Computed values

[PET-OMat-S (machine-learned potential)] In2NiSc2Sn4 in Cmmm, No. 65: formation energy from the elements = -0.36 eV/atom
[DFT-PBEsol] Ta2W5 in R-3m, No. 166: formation energy from the elements = -0.10 eV/atom
[r2SCAN+SOC] Ga2Ir in P-62m, No. 189 (remark: doubtful: it includes the strain energy of another functional's geometry): formation energy from the elements = -0.37 eV/atom
[DFT-PBEsol] IrLiMnO6 in P312, No. 149 (remark: doubtful): formation energy from the elements = -1.20 eV/atom
[DFT-PBEsol] CGe2Si2Sn in Cm, No. 8: formation energy from the elements = 0.34 eV/atom
[DFT-r2SCAN] Hf4Se in I-42d, No. 122: formation energy from the elements = -0.47 eV/atom
[WC] MgCdHgZnS4 in I-4 (remark: doubtful: it includes the strain energy of another functional's geometry): formation energy from the elements = -0.77 eV/atom
[optB88-vdW] PtSe6Sn2 in P-31m, No. 162, ultrathin sheet, 1L nanosheet: formation energy from the elements = -0.26 eV/atom
[DFT-PBEsol] CaScMg4Cu4 in P-1: formation energy from the elements = -0.05 eV/atom
[DFT-PBEsol] Li4SrAs2 in R-3m: formation energy from the elements = -0.87 eV/atom
[DFT-PBEsol] Pt5Ti3 in P4/mmm, No. 123: formation energy from the elements = -0.90 eV/atom
[r2SCAN+D3(BJ)-ATM] TiSiO4 in P-421m: formation energy from the elements = -3.06 eV/atom